1. amorphous Ti36Si54N10, melt-quenched: r²SCAN on PBEsol geometries (remark: a learned potential made the glass) approximate Ti share of the PDOS at E$_{F}$ 83 %, approximate Si share of the PDOS at E$_{F}$ 15 %, approximate N share of the PDOS at E$_{F}$ 2 %
2. GB diffusion of Ga in the Σ5 (210)[001] symmetric tilt GB of fcc Rh: RPBE (remark: the same calculation in r2SCAN missed its lab check) total activation energy for diffusion along [001] 1.68 eV, total activation energy for diffusion along [1$\bar{2}$0] 2.17 eV, minimum activation energy over directions, referenced to bulk diffusion -1.46 eV, effective boundary activation energy with segregation, Q$_{gb}$ + E$_{seg}$, minus the bulk activation energy (lowest-Q direction) -1.89 eV
3. diamond cubic Si [Fd-3m], Pt on Si's site next to interstitial C, net spin 1 μB at charge +1 and 0 μB at charge 0, in a metastable form at charge +1: DFT-HSE06 (remark: the same atoms are lower as another defect; the spin is unsure) mass-weighted displacement ΔQ between charge states +1 and 0 1.52 amu^½ Å, largest atomic displacement between the +1 and 0 charge states 0.12 Å
4. α-AlF$_{3}$(01$\bar{1}$2) at the hexacoordinated surface site, reaction Al* + 3 F* + 2 HCOOH(g) → Al vacancy + AlF(HCOO)2(g) + 2 HF(g) at a top Al atom (originally bonded to 6 F), 1.92 nm² supercell: RPBE//r²SCAN+rVV10 (remark: r2SCAN+rVV10 missed its lab check on which materials etch) overall reaction energy, normalized per atom removed 3.43 eV
5. beta-silicon nitride [P6$_{3}$/m], Mg dopant on a Si site next to an O interstitial (Mg$_\text{Si}$–O$_\text{i}$), charge -1, spin 1/2, about Cs symmetry, nucleus: Si with 4 N at 1.72 to 1.75 Å, 2.76 Å from the atom with the most spin: PBEsol on HSE06 geometries integrated spin magnetization in the atom's Voronoi volume 0.001 electrons
6. amorphous Ga-Zn mixed oxide with a molar Ga-to-Zn ratio of 1:1, Zn atom (bonded to 4 O; 2.92 Å from the defect) at interstitial H (charge -1; as H on metal; nearest metals Ga at 1.5 Å, Zn at 2.1 Å, Ga at 2.7 Å, Zn at 2.9 Å and Ga at 3.1 Å): DFT-r2SCAN (remark: not checked against measurements; a learned potential made the glass; usually not the lowest form at this charge; without the cell's charged background, about 0.2 eV higher per unit of positive charge; with the core hole its sign may differ) initial-state Zn 1s core-level shift (CLS) from the mean Zn binding energy in the defect-free film -0.17 eV, Zn 1s BE shift (initial state only, same atom, defective minus pristine) 0.12 eV
7. α-quartz SiO2(0001) with 9.7 geminal silanols per nm², after 6.3 exchanges per nm² of OH for F, one impact of a neutral 25 eV Ar atom, incident along the normal, on a line that passes 0.42 Å from F at the top and 1.70 Å from H 0.1 Å below the top, slab at 0 K, depths below the host's highest atom, negative above it: r²SCAN molecular dynamics (remark: the total energy wasn't well conserved; one trajectory, not a mean) E$_{kin}$,slab(t = 1.2 fs) 0.00 eV, E$_{kin}$,slab(t = 7.1 fs) 0.00 eV, E$_{kin}$,slab(t = 13 fs) 0.07 eV, E$_{kin}$,slab(t = 20.4 fs) 4.47 eV, E$_{kin}$,slab(t = 34 fs) 15.37 eV, E$_{kin}$,slab(t = 50.2 fs) 11.88 eV
8. amorphous oxide with a metal composition of In:Ga:Zn = 2:1:2, Ga atom (bonded to 4 O; 3.25 Å from the defect) at an O vacancy (charge +2; the missing O was bonded to 2 In and 1 Ga; nearest metals Ga at 2.0 Å, In at 2.2 Å, In at 2.5 Å, Ga at 3.3 Å and Zn at 3.6 Å): DFT-r2SCAN (remark: not checked against measurements; a learned potential made the glass; includes a lasting rearrangement of the glass; without the cell's charged background, about 0.2 eV higher per unit of positive charge; with the core hole its sign may differ) initial-state Ga 1s core-level shift (CLS) from the mean Ga binding energy in the defect-free film -0.07 eV, Ga 1s BE shift (initial state only, same atom, defective minus pristine) -0.15 eV
9. the aqueous cleavage of the Zr-O bond of Zr(OH)3-OZr(OH)3 (a cluster model of ZrO2) by HF, no further explicit waters, etchant at 1 mol/L, a path on which the metal first binds the new group: ωB97M-V/C-PCM//B3LYP-D4 (remark: this method missed its lab check; includes the metal's uptake of water; the metal may hold too few waters; forms with a further bridge, which can be much lower, were left out) ΔG of the reactant complex vs. separated reactants (25 °C) -13.8 kJ/mol, Gibbs energy of activation for TS1 measured from the separated reactants (Zr-F formation and H transfer, 25 °C) -13.5 kJ/mol, relative Gibbs energy of intermediate 1 (bond intact, new group other than H2O on the metal center, 25 °C, separated reactants = 0) -83.8 kJ/mol, ΔG of TS2 vs. separated reactants (H transfer, 25 °C) -20.0 kJ/mol, free energy of intermediate 2, with the bond unbroken and a new non-aqua ligand on the metal centre, relative to the isolated reactants at 25 °C -54.0 kJ/mol, ΔG(TS3, Zr–O cleavage) vs. separated reactants at 25 °C -10.0 kJ/mol
10. Sr$_{5}$Hf$_{4}$O$_{13}$ [Cmc2$_{1}$]: HSE06 on r²SCAN+rVV10 geometries calculated electronic band gap 5.8 eV
11. amorphous indium gallium oxide (1:2 In:Ga) with one O replaced by F, O site with d(O–Ga) = 1.84 Å and d(O–In) = 2.11, 2.19 Å in the defect-free cell: DFT-r2SCAN (remark: a learned potential made the glass; not checked against measurements; one site in one model) Fermi level, counted upwards from the conduction band minimum, at which the ion takes two electrons and parts into a neutral O vacancy and a distant ion (charge +1) 0.48 eV
12. vacancy-compensated Ho-doped Pca2₁ HfO$_{2}$, Ho on 18.8% of cation sites and vacancies on 4.69% of O sites, at zero stress, single quasirandom Hf$_{26}$Ho$_{6}$O$_{61}$ supercell without domain walls, tensor axes: 1 long axis, 3 along P (P = 0 in fluorite): DFT-r2SCAN (remark: not checked against measurements; the polar phase is strongly distorted) piezoelectric tensor element e33 -0.13 C m⁻², piezoelectric tensor element e31 0.21 C m⁻², piezoelectric tensor element e32 -0.19 C m⁻², piezoelectric tensor element e15 0.23 C m⁻², piezoelectric tensor element e24 0.66 C m⁻²
13. zinc(II) oxide, Li dopant on a Zn site next to a Li interstitial (Li$_\text{Zn}$–Li$_\text{i}$), lowest-energy configuration for each charge state: DFT-r2SCAN (remark: not checked against measurements) relaxation volume of the defect with charge 0 2.2 Å³, dE_f/dε for biaxial strain in the (001) plane, tension positive, q = 0 -23 meV/%, strain sensitivity of the defect formation energy under [100] uniaxial tensile stress, signed minimum over orientations (q = 0) -11 meV/%, maximum ∂E$_{form}$/∂ε over orientations, uniaxial tension along [100] with lateral relaxation, charge state 0 5 meV/%
14. SiH4 adsorbed on Si-terminated NbSi2(10-12) precovered with 16.3 F per nm², 1.53 nm² cell: rev-vdW-DF2 (remark: this method missed its lab check on clean surfaces; the surface itself rearranges; it may split as it lands; the layer has a lower arrangement that the search missed; may include a further rebuilding of the surface) adsorption energy E$_{ads}$ (negative = bound) -0.22 eV
15. InAlP$_{2}$ [P$\bar{4}$m2], B dopant on an Al site (B$_\text{Al}$), Δμ$_{i}$ = 0 for all elements, relative to the elemental phases: r²SCAN with HSE06 band edges (remark: not checked against measurements) formation energy (E$_{F}$ = E$_{g}$/2) 2.28 eV, defect charge state q (E$_{F}$ at midgap) 0.00 e
16. monolayer of AlGaSe$_{3}$ adopting the α-In$_{2}$Se$_{3}$ structure, layer sequence Se–Ga–Se–Al–Se from top to bottom, reversed form (fourfold metal above) on the polar form's lattice, polar form being the one with its fourfold metal below: HSE06 on r²SCAN+rVV10 geometries (remark: not checked against measurements) calculated electronic band gap 2.0 eV